DFT results

We ran PBEsol+SOC on MoCu3Co2 (space group P-6m2) and found that its theoretical bandgap energy is 0.00 eV.
When CsK2MnSe4 (space group I-42m, no. 121) is calculated with HSE06, the heat of formation is -0.78 eV per atom.
We ran r²SCAN+D3(BJ) on BaBiF6 (space group C2/m, no. 12) (at the lattice parameters of CaBiF6) and found that its average nearest-neighbour interatomic distance is 2.149 Å and its avg. NN distance at the Ba site (6 neighbors) is 2.565 Å.
We ran OFR2 on MnAu9Cu2 (space group P4/mmm, no. 123) (pressurized to 15 GPa) and found that its magnetization M is 0.37 μB/atom.
We ran SCAN on Ni2Co3Ge (space group P-3m1) and found that its mean density of states in a window of roughly ±0.2 eV centred on EF is 0.793 states/eV per atom, its spin polarisation in the vicinity of the Fermi level is -57.41 % and its maximum local spin moment is 1.762 Bohr magnetons.
When Hf2CN (space group C2/m) is calculated with RPA@r²SCAN, the heat of formation is -1.49 eV per atom.
When NaIBr6 (space group P-1, no. 2) is calculated with MGGAC (remark: doubtful), the hole eff. mass (directional harmonic avg.) is 0.812 m0.
When In2PbMo2O8 (space group R-3m, no. 166) is calculated with revTPSS (remark: doubtful: it includes the strain energy of another functional's geometry), the heat of formation is -1.50 eV per atom.
We ran SevenNet-0 (machine-learned potential) on RbTlSc2S4 (space group P-6m2, no. 187) and found that its K0 is 46 GPa.
We ran r²SCANh on phenanthrene (C14H10) (pressurized to 2 GPa) and found that its theoretical lowest direct band-gap energy E_dir is 3.335 eV.
When Mn2Cd5Ga (space group Pbam) (on the lattice of Mn2Zn5Ga) is calculated with PBEsol, the mean density of states in a window of roughly ±0.4 eV centred on EF is 0.466 states/eV per atom, the spin polarisation in the vicinity of the Fermi level is -0.52 %, the Hill-averaged shear modulus GH is 99.04 GPa, the polycrystalline Young's modulus (Hill) is 268.0 GPa, the maximum local spin moment is 2.323 Bohr magnetons and the Poisson's ratio (Voigt–Reuss–Hill average) is 0.353.
When ordered Ca0.8Sr0.2Te (space group R-3m, no. 166) is calculated with r2SCAN, the hole eff. mass (directional harmonic avg.) is 0.357 m0.
We ran PET-MAD-S 1.6 (machine-learned potential) on V2Sn (space group Cmcm) and found that its V/N is 15.8 A^3/atom.
We ran WC on NaPbCoH6 (space group F-43m, no. 216) and found that its theoretical bandgap energy is 1.10 eV.
When ordered MgSe0.125Te0.875 (space group Pmm2, no. 25) (uniaxially strained by +3% along [010]) is calculated with r²SCAN0, the theoretical bandgap energy is 3.91 eV.
We ran PET-OMat-S (machine-learned potential) on MnPtPdCu (space group F-43m) (remark: not the ground state) and found that its elastic stiffness c11 is 150.2 GPa, its elastic stiffness c12 is 159.1 GPa and its elastic stiffness c44 is 93.75 GPa.